Task: estimate the r²SCAN+rVV10 result for the etch step CF3I(g) → CF3 (on 1 O and 2 Sr) + I (on 2 Sr) (CF3I breaking its C-I bond) on tetragonal SrTiO3(001) (clean, SrO-terminated) (surface area of 1.21 nm² per cell).
Answer: change in zero-point energy from the adsorbed state to the transition state -0.04 eV, difference in zero-point vibrational energy between the transition state and the separated reactants -0.04 eV, ZPE contribution to the adsorption energy of the unreacted adsorbed state 0 eV and zero-point energy correction to the reaction energy, from separated reactants to product 0.06 eV

Q: What does r²SCAN+rVV10 give for the etch step (*Si)(*SiH)SiF2 + HF(g) + H2O(g) → (*SiH)SiF3 + *SiH + H2O(g) (HF breaking the Si-Si back bond, with H2O as the proton's relay; once the site has reacted with 1 HF) on Si(110) surface with each topmost Si atom bonded to one H atom (simulation cell of 1.25 nm²)?
A: The vibrational zero-point correction to ΔE‡ with respect to the pre-reaction adsorption complex is 0.02 eV, the transition-state ZPVE relative to that of the separated reactants is 0.18 eV, the zero-point vibrational energy (ZPVE) correction to the coadsorption energy of the two unreacted molecules is 0.16 eV and the ZPE contribution to the overall reaction energy (reactants and products both separated) is 0.04 eV.

Q: What does r²SCAN+rVV10 give for the etch step (*O)Si(OH)3 + HCOOH(g) → *OH + Si(OCHO)(OH)3(g) (HCOOH breaking the last Si-O back bond; once the site has reacted with 2 H2O) on SiO2 (amorphous, OH surface density 4.1/nm²) (scission of the 1.63 Å bond at the Si with starting Si-O bonds of 1.61, 1.61, 1.63 and 1.65 Å, in-plane cell area 1.45 nm²) (remark: one patch of a glass that a learned potential made; one site of one small amorphous model; the surface is metastable, as it has a lower form)?
A: The vibrational zero-point correction to ΔE‡ with respect to the pre-reaction adsorption complex is -0.05 eV, the transition-state ZPVE relative to that of the separated reactants is 0.02 eV, the ZPE(adsorbed reactant state) − ZPE(separated reactants) is 0.07 eV and the ZPE contribution to the overall reaction energy (reactants and products both separated) is -0.04 eV.

Task: estimate the r²SCAN+rVV10 result for the reaction Cl* + H* → HCl (ligand's removal by adsorbed hydrogen; following HCl → Cl* + H*) on bare Ru(0001) (1.01 nm² cell).
Answer: E_ZPE(TS) − E_ZPE(initial state) -0.03 eV and ΔE_ZPE of the reaction, with the products at infinite separation -0.02 eV